Simulation summary

* c-CCCHCHCHCH adsorbed on TiSi(210) with Si termination (cell axes b < c < a): rev-vdW-DF2 sum of net atomic Bader charges over the adsorbate -1.50 e, work-function difference between the surface with and without the adsorbate, one adsorbate per 0.97 nm² -0.66 eV, maximum harmonic vibrational wavenumber of the adsorbate 3097 cm^-1
* Mo(PhEt)2 adsorbed on Mo(110) precovered with 1.1 PhEt per nm², 1.75 nm² cell, PhEt: ethylbenzene: rev-vdW-DF2 sum of net atomic Bader charges over the adsorbate -0.81 e, work function change upon adsorption, ΔΦ -0.45 eV, maximum harmonic vibrational wavenumber of the adsorbate 3086 cm^-1
* dicobalt hexacarbonyl tert-butylacetylene adsorbed on hydroxylated α-Al2O3(0001), with 15.3 bridging OH per nm², molecular adsorbate, areal density 0.73 nm⁻²: r2SCAN+rVV10 adsorbate charge state from Bader charge analysis (net charge, electron gain negative) -0.03 e, adsorption-induced vacuum level shift 0.29 eV
* O3 adsorbate on the clean (110) face of rutile-structured TiO2, molecular adsorbate, areal density 0.87 nm⁻²: r2SCAN+rVV10 (remark: the gap nearly closes, so it's sensitive to the cell and method) adsorbate charge state from Bader charge analysis (net charge, electron gain negative) -0.16 e, adsorption-induced vacuum level shift -0.24 eV
* Ni(CO)2 adsorbed on the (010) surface of NiSi with mixed Ni/Si termination (lattice parameters b < a < c): rev-vdW-DF2 sum of net atomic Bader charges over the adsorbate -0.32 e, work-function difference between the surface with and without the adsorbate, one adsorbate per 1.16 nm² 0.18 eV, maximum harmonic vibrational wavenumber of the adsorbate 2031 cm^-1
* Hf/N-terminated HfN(100) with adsorbed Hf(NH3)F: rev-vdW-DF2 (remark: the program warned about an electronic state) sum of net atomic Bader charges over the adsorbate 0.10 e, work-function difference between the surface with and without the adsorbate, one adsorbate per 1.03 nm² -0.67 eV, maximum harmonic vibrational wavenumber of the adsorbate 3335 cm^-1
* W(OH)F4/W(110) adsorption system: rev-vdW-DF2 sum of net atomic Bader charges over the adsorbate -1.29 e, work-function difference between the surface with and without the adsorbate, one adsorbate per 1.14 nm² 0.39 eV, maximum harmonic vibrational wavenumber of the adsorbate 3619 cm^-1
* NH3 adsorbate on the clean (110) face of rutile-structured SnO2, molecular adsorbate, areal density 0.78 nm⁻²: r2SCAN+rVV10 adsorbate charge state from Bader charge analysis (net charge, electron gain negative) 0.17 e, adsorption-induced vacuum level shift -0.73 eV